With MACE-MPA-0 (machine-learned potential), we obtain for BaPtP2 (P2/m) an enthalpy of formation of -0.91 eV/atom.

With DFT-PBEsol, we obtain for perovskite bismuth indate (Pna2$_{1}$) (+2.4% equibiaxial strain in (001), other strain components zero) an energy difference ΔE with respect to the unstrained lattice of 13.28 meV atom⁻¹ and a half-trace of the in-plane stress tensor (compression negative) of 5.977 GPa.

With DFT (r2SCAN), we obtain for orthorhombic lead bromide a maximum first-shell Pb–neighbour separation r$_{max}$ of 3.376 Å.

Calculations on Ba$_{4}$SSe$_{3}$ (Cmmm) with PET-OMAD-S+D3(BJ) (machine-learned potential) (remark: without LO-TO splitting) yield a highest Γ-point phonon frequency of 179 cm⁻¹.

Calculations on CaAlNi4 (F-43m) with PET-OMat-S (machine-learned potential) yield a G$_{Hill}$ of 42.81 GPa, a Young's modulus E in the Hill approximation of 115.0 GPa, a C11 of 168.7 GPa, a C12 of 99.14 GPa, a C44 of 49.19 GPa and a ν$_{H}$ of 0.343.

Calculations on MgBePb$_{2}$P$_{4}$ (I$\bar{4}$) with MS1 (remark: doubtful) yield a conduction-band effective mass of 0.23 mₑ.

With r²SCAN+D3(BJ), we obtain for Ba2ScO3Cl (P4/nmm) a hole eff. mass (directional harmonic avg.) of 2.277 mₑ.

With DD-RSH-CAM, we obtain for Rb$_{4}$ZnSb$_{2}$ (R$\bar{3}$m) a computed direct band gap of 1.840 eV.

With DFT-PBEsol, we obtain for PdPt (C2/m) a near-Fermi-level density of states (DOS, window half-width ≈ 0.2 eV) of 1.903 states/eV per atom and an avg. Fermi velocity v$_{F}$ of 2.979 10⁵ m/s.

With HSEsol, we obtain for Sc$_{2}$GeTe (R3m) (remark: doubtful: it includes the strain energy of another functional's geometry) a relative energy vs. the P63/mmc polymorph of 100.5 meV atom⁻¹.

With DFT (r2SCAN), we obtain for CdZnTe$_{2}$ (R3m) an a of 4.470 Å, a c lattice constant of 22.08 Å, a density ρ of 5.647 g/cm³, a ⟨d$_{NN}$⟩ of 2.697 Å and a minimum nearest-neighbour distance for Cd of 2.798 Å.

Calculations on LiAgSO$_{4}$ (I$\bar{4}$) with AFQMC yield an atomization energy per atom of 4.157 eV/atom.

With WC, we obtain for ZrTaAlC (P6$_{3}$mc) a cell volume per atom of 15.4 Å³ per atom.

Calculations on NiAl$_{5}$ (C2/m) with HSE12s yield a cell volume per atom of 14.7 Å³ per atom.

Calculations on RuIn$_{3}$ (P4$_{2}$/mnm) (+1.6% [110] uniaxial strain) with DFT (r2SCAN) yield a lowest Γ-point phonon frequency excluding acoustic modes (imaginary reported as negative) of 49.47 cm⁻¹.

With MACE-MPA-0 (machine-learned potential), we obtain for Cs$_{2}$Ag$_{2}$HfSeS$_{3}$ (P1) a cell volume per atom of 31.3 Å³ per atom.

Calculations on BiTeCl (P63mc) with rev-vdW-DF2 (remark: without LO-TO splitting) yield a highest Γ-point phonon frequency of 190 cm⁻¹.

Calculations on BaHgSe2 (Amm2) with DFT (LDA) yield a conduction-band effective mass of 0.42 mₑ.

With N12, we obtain for MgCdZn$_{2}$Se$_{4}$ (R3m) (lattice parameters set to MgCdZn$_{2}$S$_{4}$ values) a computed band gap of 1.42 eV.

With PBEsol+D3(BJ), we obtain for CdZnPb2As4 (I-4) a near-Fermi-level density of states (DOS, window half-width ≈ 0.2 eV) of 0.080 states/eV per atom.

With MACE-MPA-0 (machine-learned potential), we obtain for ScInS$_{2}$ (R3m) a compression modulus of 38 GPa.

With DFT (r2SCAN), we obtain for K$_{2}$ScF$_{5}$ (P4/mmm) a lowest Γ-point phonon frequency excluding acoustic modes (imaginary reported as negative) of -48.57 cm⁻¹, a direction-averaged optical dielectric constant of 1.896, an orientationally averaged refractive index in the long-wavelength limit of 1.377 and a birefringence (n$_{e}$ − n$_{o}$) of 0.014.

Calculations on stannite Cu2HgSiTe4 (I-42m) with DFT (r2SCAN) yield a density ρ of 6.418 g/cm³, a ⟨d$_{NN}$⟩ of 2.596 Å, an a of 6.151 Å, a c lattice constant of 11.84 Å and an average distance from the Si site to its 4 nearest neighbors of 2.556 Å. As measured, Cu2HgSiTe4 (I-42m) has a density of 6.5416 g/cm³ (tetragonal, calculated from X-ray cell) and a = 6.092, c = 11.831 Å (tetragonal).

With hybrid DFT (HSE06), we obtain for Ca$_{3}$PtO$_{4}$ (I4/mmm) a computed direct band gap of 4.000 eV.